amorphous Ga-Zn oxide (Ga:Zn = 1:2), O atom (bonded to 1 Ga and 2 Zn; to 1 Ga and 3 Zn without the defect; 2.98 Å from the defect) at interstitial H (charge -1; as a hydroxyl; nearest metals Ga at 2.3 Å, Zn at 2.4 Å, Ga at 2.7 Å, Ga at 2.8 Å and Zn at 2.9 Å) by LAK on r2SCAN geometries (remark: such values missed their lab check; a learned potential made the glass; metals trap two of the electrons, and in HSE06 such forms are almost never as stable as charge +1) -> ¹⁷O quadrupole coupling C_Q (eQV_zz/h) 4.70 MHz
amorphous indium gallium zinc oxide with an atomic ratio of In:Ga:Zn = 1:2:1, O atom (bonded to 1 In and 2 Ga; 2.56 Å from the defect) at an O vacancy (charge +2; the missing O was bonded to 3 Ga; nearest metals Ga at 2.5 Å, Ga at 2.6 Å, Ga at 2.8 Å, Zn at 3.5 Å and Ga at 3.6 Å) by HSE06 on r2SCAN geometries (remark: such values missed their lab check; a learned potential made the glass; includes a lasting rearrangement of the glass) -> ¹⁷O quadrupole coupling C_Q (eQV_zz/h) 5.47 MHz
amorphous indium gallium zinc oxide with an atomic ratio of In:Ga:Zn = 2:1:1, O atom (bonded to 3 In and 1 Zn; to 3 In without the defect; 3.48 Å from the defect) at interstitial H (charge -1; as a hydroxyl; nearest metals Zn at 2.5 Å, Zn at 2.6 Å, Ga at 2.7 Å, In at 2.8 Å and Ga at 3.0 Å) by r2SCAN meta-GGA (remark: such values missed their lab check; a learned potential made the glass; the structure isn't a minimum in HSE06; metals trap two of the electrons, and in HSE06 such forms are almost never as stable as charge +1; includes a lasting rearrangement of the glass; the sign means little, as η is near 1) -> ¹⁷O quadrupole coupling C_Q (eQV_zz/h) 3.29 MHz, electric field gradient asymmetry parameter 1
amorphous indium gallium zinc oxide with an atomic ratio of In:Ga:Zn = 1:1:4, O atom (bonded to 1 In and 2 Zn; to 1 In and 3 Zn without the defect; 2.44 Å from the defect) at an O vacancy (charge 0; the missing O was bonded to 1 Ga and 3 Zn; nearest metals Zn at 1.5 Å, Ga at 1.6 Å, Zn at 2.2 Å, Zn at 2.6 Å and Zn at 2.8 Å) by LAK on r2SCAN geometries (remark: such values missed their lab check; a learned potential made the glass; includes a lasting rearrangement of the glass; the sign means little, as η is near 1) -> ¹⁷O quadrupole coupling C_Q (eQV_zz/h) 4.32 MHz
InGaZnO4 (amorphous, low density, 5.24 g/cm³), O atom (bonded to 2 In and 1 Zn; to 2 In, 1 Ga and 1 Zn without the defect; 3.53 Å from the defect) at an O vacancy holding two H (charge +2; as one H on metal and a hydroxyl; the missing O was bonded to 2 In and 2 Zn; nearest metals Zn at 1.9 Å, Zn at 2.0 Å, In at 2.3 Å, In at 2.7 Å and Ga at 3.5 Å) by r2SCAN meta-GGA (remark: such values missed their lab check; a learned potential made the glass) -> ¹⁷O quadrupole coupling C_Q (eQV_zz/h) 4.72 MHz, electric field gradient asymmetry parameter 0.35
Ga2O3 in the amorphous phase, O atom (of a hydroxyl; neighbours Ga at 1.90 Å (which has 4 O), Ga at 2.15 Å (5 O); H at 0.970 Å; 0.97 Å from the defect) at interstitial H (charge +1; as a hydroxyl; nearest metals Ga at 2.4 Å, Ga at 2.6 Å, Ga at 2.6 Å, Ga at 3.1 Å and Ga at 3.4 Å) by r2SCAN meta-GGA (remark: such values missed their lab check; a learned potential made the glass; includes a lasting rearrangement of the glass; the sign means little, as η is near 1) -> ¹⁷O quadrupole coupling C_Q (eQV_zz/h) -6.15 MHz, electric field gradient asymmetry parameter 0.90
amorphous indium gallium zinc oxide with an atomic ratio of In:Ga:Zn = 3:1:1, O atom (bonded to 3 In at 2.08 to 2.17 Å), quenched, defect-free, sample ID 3 by r2SCAN with semicore states (remark: such values missed their lab check; a learned potential made the glass) -> ¹⁷O quadrupole coupling C_Q (eQV_zz/h) -4.08 MHz
amorphous In-Zn-O with In:Zn = 2:1, O atom (bonded to 2 In and 2 Zn at 1.96 to 2.52 Å), quenched, defect-free, sample ID 2 by r2SCAN meta-GGA (remark: such values missed their lab check; a learned potential made the glass) -> ¹⁷O quadrupole coupling C_Q (eQV_zz/h) 2.71 MHz, electric field gradient asymmetry parameter 0.43
amorphous indium gallium zinc oxide with an atomic ratio of In:Ga:Zn = 10:1:1, O atom (bonded to 3 In and 1 Zn; 2.84 Å from the defect) at an O vacancy (charge +2; the missing O was bonded to 3 In and 1 Zn; nearest metals Zn at 2.1 Å, In at 2.2 Å, In at 2.3 Å, In at 2.3 Å and Ga at 3.4 Å) by r2SCAN meta-GGA (remark: such values missed their lab check; a learned potential made the glass) -> ¹⁷O quadrupole coupling C_Q (eQV_zz/h) 1.52 MHz, electric field gradient asymmetry parameter 0.59
amorphous indium gallium zinc oxide with an atomic ratio of In:Ga:Zn = 3:1:2, O atom (bonded to 2 In, 1 Ga and 1 Zn at 1.88 to 2.39 Å), quenched, defect-free, sample ID 5 by LAK on r2SCAN geometries (remark: such values missed their lab check; a learned potential made the glass) -> ¹⁷O quadrupole coupling C_Q (eQV_zz/h) 3.53 MHz
amorphous indium gallium zinc oxide with an atomic ratio of In:Ga:Zn = 5:1:3, O atom (bonded to 3 In and 1 Zn at 2.07 to 2.24 Å), quenched, defect-free, sample ID 3 by r2SCAN with semicore states (remark: such values missed their lab check; a learned potential made the glass) -> ¹⁷O quadrupole coupling C_Q (eQV_zz/h) -0.96 MHz
amorphous indium gallium zinc oxide with an atomic ratio of In:Ga:Zn = 1:4:1, O atom (bonded to 1 In, 1 Ga and 2 Zn; 3.33 Å from the defect) at an O vacancy holding two H (charge 0; as two H on metals; the missing O was bonded to 3 Ga; nearest metals Ga at 1.8 Å, Ga at 2.0 Å, Ga at 2.4 Å, Ga at 2.8 Å and Zn at 3.2 Å) by r2SCAN meta-GGA (remark: such values missed their lab check; a learned potential made the glass) -> ¹⁷O quadrupole coupling C_Q (eQV_zz/h) -2.92 MHz, electric field gradient asymmetry parameter 0.34
amorphous indium gallium zinc oxide with an atomic ratio of In:Ga:Zn = 4:1:1, O atom (bonded to 4 In; 2.67 Å from the defect) at an O vacancy holding two H (charge 0; as two H on metals; the missing O was bonded to 3 In and 1 Ga; nearest metals In at 2.2 Å, In at 2.2 Å, In at 2.2 Å, Ga at 2.3 Å and In at 3.1 Å) by LAK on r2SCAN geometries (remark: such values missed their lab check; a learned potential made the glass) -> ¹⁷O quadrupole coupling C_Q (eQV_zz/h) -1.93 MHz
amorphous In-Ga-Zn oxide (In:Ga:Zn = 2:1:3), O atom (bonded to 2 In, 1 Ga and 1 Zn; 3.19 Å from the defect) at interstitial H (charge -1; as a hydroxyl; nearest metals Zn at 2.4 Å, Zn at 2.5 Å, In at 2.6 Å, In at 2.6 Å and In at 2.7 Å) by LAK on r2SCAN geometries (remark: such values missed their lab check; a learned potential made the glass; metals trap two of the electrons, and in HSE06 such forms are almost never as stable as charge +1; includes a lasting rearrangement of the glass) -> ¹⁷O quadrupole coupling C_Q (eQV_zz/h) 2.33 MHz
amorphous In-Ga-O with In:Ga = 3:1, O atom (bonded to 2 In and 1 Ga; 3.92 Å from the defect) at an O vacancy (charge +2; the missing O was bonded to 3 In; nearest metals In at 2.3 Å, In at 2.4 Å, In at 2.5 Å, In at 2.8 Å and Ga at 3.7 Å) by HSE06 on r2SCAN geometries (remark: such values missed their lab check; a learned potential made the glass) -> ¹⁷O quadrupole coupling C_Q (eQV_zz/h) -4.30 MHz
amorphous In-Zn-O with In:Zn = 1:1, O atom (neighbours In at 2.09 Å (which has 6 O), In at 2.14 Å (6 O), In at 2.23 Å (5 O); 2.82 Å from the defect) at interstitial H (charge -1; as H on metal; nearest metals Zn at 1.7 Å, In at 1.9 Å, Zn at 2.5 Å, Zn at 3.2 Å and In at 3.3 Å) by r2SCAN meta-GGA (remark: such values missed their lab check; a learned potential made the glass; usually not the lowest form at this charge) -> ¹⁷O quadrupole coupling C_Q (eQV_zz/h) 4.19 MHz, electric field gradient asymmetry parameter 0.23